Q: What does r2SCAN, harmonic give for Re4Al3 [I4/mmm, #139]?
A: The lowest zone-center optical phonon frequency from r2SCAN (imaginary modes shown as negative) is 92 cm^-1, the highest q = 0 phonon frequency from the analytic part of the r2SCAN dynamical matrix is 418 cm^-1, the lowest r2SCAN vibrational frequency among modes that double the unit cell (negative for an imaginary mode) is 58 cm^-1, the largest imaginary phonon frequency (r2SCAN, given as negative, 0 if none) is 0 cm^-1, the highest phonon frequency calculated with r2SCAN is 449 cm^-1 and the r²SCAN mean phonon frequency is 236 cm^-1.

Q: What does r2SCAN, harmonic give for CuZnS2 [R3m, #160]?
A: The lowest zone-center optical phonon frequency from r2SCAN (imaginary modes shown as negative) is 73 cm^-1, the highest q = 0 phonon frequency from the analytic part of the r2SCAN dynamical matrix is 324 cm^-1, the lowest r2SCAN vibrational frequency among modes that double the unit cell (negative for an imaginary mode) is 52 cm^-1, the largest imaginary phonon frequency (r2SCAN, given as negative, 0 if none) is 0 cm^-1, the highest phonon frequency calculated with r2SCAN is 346 cm^-1 and the r²SCAN mean phonon frequency is 209 cm^-1.

Q: What does r2SCAN, harmonic give for YZrPd6 [Fm-3m]?
A: The lowest zone-center optical phonon frequency from r2SCAN (imaginary modes shown as negative) is 92 cm^-1, the highest q = 0 phonon frequency from the analytic part of the r2SCAN dynamical matrix is 208 cm^-1, the lowest r2SCAN vibrational frequency among modes that double the unit cell (negative for an imaginary mode) is 75 cm^-1, the largest imaginary phonon frequency (r2SCAN, given as negative, 0 if none) is 0 cm^-1, the highest phonon frequency calculated with r2SCAN is 208 cm^-1 and the r²SCAN mean phonon frequency is 139 cm^-1.

Task: estimate the r2SCAN+rVV10, harmonic result for B3AsSe2 [R3m, #160].
Answer: lowest zone-center optical phonon frequency from r2SCAN (imaginary modes shown as negative) 94 cm^-1, highest q = 0 phonon frequency from the analytic part of the r2SCAN dynamical matrix 976 cm^-1, lowest r2SCAN vibrational frequency among modes that double the unit cell (negative for an imaginary mode) 16 cm^-1, largest imaginary phonon frequency (r2SCAN, given as negative, 0 if none) 0 cm^-1, highest phonon frequency calculated with r2SCAN 978 cm^-1 and r²SCAN mean phonon frequency 416 cm^-1